{"compound": "monoclinic hafnium(IV) oxide", "space_group": "P2_1/c", "system": "Ti_Hf–Lu_Hf, charge +2, spin 3/2, about C1 symmetry, nucleus: Ti with 7 O at 1.83 to 2.21 Å, part of the defect, 2.12 Å from the atom with the most spin", "method": "HSE06 hybrid DFT", "remark": "transition-metal guests' couplings missed their lab check; much of the isotropic part may be the PAW potential's error; the orbital term is left out, and may be large", "A_iso(⁴⁷Ti) [MHz]": 1.99}
{"compound": "6.0 nm⁻² HF adsorbed on β-Si3N4(10-10) with 4.5 nm⁻² NH2 and 4.5 nm⁻² NH", "system": "removal of one surface atom as NH3(g), 1.32 nm² supercell", "method": "HSE06//r²SCAN+rVV10", "remark": "not checked against measurements; an upper bound", "removal energy at the easiest site found, with any ligands taken from the surface [eV]": 0.34}
{"compound": "gaseous NbCl5(SMe2)", "system": "name: pentachloro(dimethyl sulfide)niobium", "method": "r²SCAN-D4//ωB97X-D3(BJ)", "remark": "not checked against measurements", "VIE [eV]": 9.44, "vertical EA [eV]": 2.25, "adiabatic electron affinity EA_ad [eV]": 2.71, "vertical photodetachment energy of the anion [eV]": 2.84}
{"compound": "reaction Ni(CH3CH(CH2)CH3)Cl* → NiCl* + CH3CH(CH2)CH3* on Al-terminated NiAl(100)", "method": "rev-vdW-DF2", "remark": "the saddle has no imaginary mode on a rigid slab", "dTS(Ni-C), breaking bond [angstrom]": 3.42, "net charge on the adsorbate at the saddle point (Bader partitioning) [e]": -2.83, "zero-point energy contribution to the forward activation barrier [eV]": -0.02}
{"compound": "CdTe (F-43m) at a substitutional Cl doping level of 9.0×10²⁰ cm⁻³ (Te-site dopant fraction x = 6.25%)", "system": "periodically repeated neutral impurity, at the pure host's r2SCAN+rVV10 lattice constants, SOC not included", "method": "LAK on r²SCAN geometries", "remark": "not checked against measurements", "rigid-band EF − E_CBM of the pure host at equal electron concentration [eV]": 1.097, "DOS at the Fermi level in the rigid-band approximation (undoped host, same electron density) [per eV per cm³]": 5e+21}
{"compound": "bare CoSi2(111), ending in a Si-Co-Si trilayer", "system": "ordered monolayer of the thiol C18H38S (R-SH → RS* + ½ H2, R = octadecyl), grafting density 5.47 molecules/nm², 2 per simulation cell", "method": "r²SCAN+rVV10 on rev-vdW-DF2 geometries", "remark": "not checked against measurements", "ΔE_rxn per molecule (vs uncoated surface + gas, negative if favourable) [eV]": -1.72, "bare-substrate work function [eV]": 5.33}
{"compound": "4H-carborundum", "system": "vanadium-for-Si substitution complexed with a Cl-for-C substitution, 4H, charge +2, spin 1, on quasi-cubic C and Si sites, C3v symmetry", "method": "HSE06 hybrid DFT", "net spin magnetization summed over all C sites [electrons]": 0.07, "net spin magnetization summed over all Cl sites [electrons]": 0.03, "net spin magnetization summed over all Si sites [electrons]": 0.10, "net spin magnetization summed over all V sites [electrons]": 1.80}
{"compound": "zincblende gallium monoarsenide", "space_group": "F-43m", "system": "O_As–O_As, charge +2, C2v symmetry, local vibrational mode: the 3rd highest of 6, shared by the defect's O and O", "method": "r2SCAN meta-GGA", "harmonic wavenumber ν̃ [1/cm]": 403, "harmonic frequency calculated in the 64-atom host supercell with one k-point [1/cm]": 406, "harmonic frequency with ¹⁸O replacing ¹⁶O at both O sites of the defect [1/cm]": 382}
{"compound": "C interstitial near the interface of SiO2 on both c-plane faces of 4H-SiC (model no. 3)", "system": "a-SiO2 on 4H-SiC(0001), Si face, interface 1, 4.9 Å into the SiO2, neighbours 1 O, 1 Si at q = +2, 1 O, 2 Si at q = -1", "method": "HISS", "remark": "one site in one model; includes a wider rearrangement of the stack; the same calculation in HSE06 missed its lab check", "spacing of the (q/q−1) and (q+1/q) charge transition levels, U_eff = ε(q/q−1) − ε(q+1/q), at q = 0 [eV]": 2.35}
{"compound": "monoclinic zirconium(IV) oxide", "system": "V_O–Nb_Zr, lowest-energy structure taken separately for each charge", "method": "DD-r²SCAN", "remark": "the supercell may bias an open shell's anisotropy; not checked against measurements", "lowest of the three principal elastic dipole components, charge -1, Fermi level pinned to the VBM (positive = lattice dilation) [eV]": -1.9, "middle eigenvalue of the elastic dipole tensor, charge state -1, EF at the valence band maximum (positive for lattice expansion) [eV]": -1.6, "maximum eigenvalue of the elastic dipole tensor Pij for q = -1 and EF = E_VBM (positive = expansive) [eV]": 3.9}
{"compound": "cubic zinc monoselenide", "system": "Li_Zn defect, charge -1, Td symmetry, local vibrational mode: the only one, 3-fold degenerate", "method": "HSE06 at r²SCAN's lattice", "harmonic frequency calculated in the 64-atom host supercell with one k-point [1/cm]": 388}
{"compound": "CH3F_ads → CH3_ads + F_ads on silicon-terminated Mo5Si3(110)", "method": "harmonic transition-state theory on rev-vdW-DF2", "remark": "this method missed its lab check on barriers; a structure isn't fully relaxed", "log10 of the rate constant of the forward reaction in s⁻¹ at 200 °C": 5.8, "log10 of the rate constant of the forward reaction in s⁻¹ at 300 °C": 7.0, "log10 of the rate constant of the forward reaction in s⁻¹ at 400 °C": 7.8, "log10 of the backward rate constant in site⁻¹ s⁻¹ at 300 °C and unit coverages": -8.4, "log10 of the reactive sticking coefficient at 300 °C": -5.5}
{"compound": "layered hexagonal phase of AlN containing zinc at 16.7% and silicon at 16.7% of the cation sites, constrained to stay flat", "system": "wz (0001) in-plane lattice, ε∥ = +3%, 1 SQS, Al32Zn8Si8N48", "method": "r²SCAN+rVV10", "volume per cation [Å3]": 19.20, "ratio of lattice constants c/a": 1.364, "σ∥ (mean in-plane stress, tensile positive) [GPa]": -12.1}
{"compound": "gas-phase protolysis Hf(N(CH3)2)4 + CH3CH(CH3)OH → Hf(CH3CH(CH3)O)(N(CH3)2)3 + HN(CH3)2", "method": "ωB97X-D3(BJ)", "298 K reaction entropy at 1 bar [J/(mol K)]": -2.4, "ΔZPE of reaction [kJ/mol]": 4.1}
{"compound": "tantalum(III) nitride (11-20)", "space_group": "P-62m", "system": "ε-phase structure, 15.6 Å slab, relaxed in the 1×1 cell, cut between atomic planes 1.58 Å apart, with N outermost on one side and Ta on the other, on the side cut with N outermost, for the outermost N atom", "method": "r2SCAN meta-GGA", "remark": "may depend on the slab's thickness; r2SCAN probably overstates the clean faces' magnetism; the clean faces are a reconstruction, which may need heat to form", "outward displacement from the ideal bulk position [angstrom]": -0.39, "magnitude of the lateral shift from the unrelaxed bulk position [angstrom]": 0.28, "Bader charge [e]": -1.56, "d_min(N-Ta) [angstrom]": 2.171}
{"compound": "S/Si(100), coverage 0.8 S nm⁻², adsorbed on the clean p(2×2) buckled-dimer reconstruction", "system": "1.18 nm² supercell", "method": "r²SCAN+rVV10", "remark": "this method missed its lab check on level shifts", "vacuum level shift relative to the unmodified surface, referenced to the electrostatic potential deep in the slab [eV]": 0.05}
{"compound": "the reaction Ir(MeCp)(cod)* + O* → Ir(cyclo[CCH2CH2CHCHCH2CH2CH])(MeCp)* + OH* on Ir(100)", "system": "cod: 1,5-cyclooctadiene", "method": "harmonic transition-state theory on optB88-vdW//rev-vdW-DF2", "remark": "the same calculation in rev-vdW-DF2 missed its lab check on barriers; an adsorbate's ring lies on the surface, and has nearly left its metal; a lower path, on which other bonds change too, may exist", "log10 of the backward rate constant in site⁻¹ s⁻¹ at 300 °C and unit coverages": -18.4}
{"compound": "non-crystalline InGaZnO4 carrying 6.9 OH per nm² of surface", "system": "O atom (in C6H14O2Ti; bonded to C and Ti; one of 2 alike) of the adsorbed product of the step O-H* + O-Ti(OiPr)3* → (O)2Ti(OiPr)2* + iPrOH (earlier: Ti(OiPr)4 binds at O-H and loses OiPr as iPrOH), coverage 0.86 × 10¹⁴ cm⁻²", "method": "HSE06 ΔSCF on r²SCAN+rVV10 geometries", "remark": "its lab check passed, but had no case like this; one small patch, and a learned potential made the glass; the surface is metastable, as it has a lower form; the product may have lower forms", "O 1s binding energy (referenced to the vacuum level of the adsorbate-free surface, calibrated to one measured line) [eV]": 535.85, "O 1s CLS relative to the substrate component [eV]": 1.31}
{"compound": "Ti2AlC", "space_group": "P6_3/mmc", "system": "Pt_Al defect", "method": "RPBE on r²SCAN geometries", "remark": "not checked against measurements", "dissolution energy of Pt with elemental bulk Pt and Al as reference states [eV]": -0.21}
{"compound": "amorphous In-Ga-Zn oxide (In:Ga:Zn = 2:3:1)", "system": "O atom (bonded to 2 Ga and 1 Zn at 1.84 to 1.99 Å), defect-free, quenched sample 7", "method": "r²SCAN with semicore states", "remark": "such values missed their lab check; a learned potential made the glass", "electric quadrupole coupling constant C_Q of the O-17 nucleus [MHz]": 4.14}
{"compound": "hydroxylated β-Ga2O3(010), with 5.8 terminal OH and 5.8 bridging OH per nm²", "system": "reaction O-H* + Ga(tBu)3 → O-Ga(tBu)2* + isobutane (first ligand exchange), 1.37 nm² cell", "method": "transition-state theory on rev-vdW-DF2//r²SCAN+rVV10", "remark": "r2SCAN+rVV10 missed its lab check on barriers; a lower path may exist", "log10(k/s⁻¹) from the adsorbed state at 100 °C": 2.0, "log10(k/s⁻¹) from the adsorbed state at 200 °C": 4.3, "log10(k/s⁻¹) from the adsorbed state at 300 °C": 5.8, "log10(k/s⁻¹) from the adsorbed state at 400 °C": 6.9}
{"compound": "reaction Mo(C6H6)2(g) + Si2H6(g) → MoSi2(s) + C6H6(g) + 3 C2H2(g) + 3 H2(g)", "method": "ωB97M(2) with measured sublimation enthalpies and rev-vdW-DF2's formation energy of the solid", "remark": "the same calculation in ωB97M-V missed its lab check", "ΔH_rxn(298 K) [eV]": 3.16}
{"compound": "clean C54-TiSi2(001)", "system": "Zn atom (bonded to 2 C, and to 2 Si and 2 Ti of the surface) of intact adsorbed ZnMe2, coverage 0.64 × 10¹⁴ cm⁻²", "method": "RPBE ΔSCF on r²SCAN+rVV10 geometries", "remark": "not checked against measurements; the thin slab distorts; the surface is metastable, as it has a lower form", "core-level Zn 2p3/2 binding-energy shift (relative to Zn bonded to 2 C in gaseous ZnMe2, after adding the adsorbate-free surface's work function) [eV]": -3.35}
{"compound": "rutile-structured TiO2 with 2 aluminum substituted for titanium and 1 missing oxygen atom per 8 formula units", "system": "most stable configuration found, (110)-oriented film at 50% of the strain needed to lattice-match RuO2, Cm symmetry, axes of the ideal rutile cell (a ≤ b)", "method": "DFT-LDA", "remark": "not checked against measurements; the film keeps a shear from its dopants' order; undoped rutile TiO2 comes out much too soft; includes local shifts around the defects", "P_ionic from formal oxidation states [μC/cm2]": 12.9}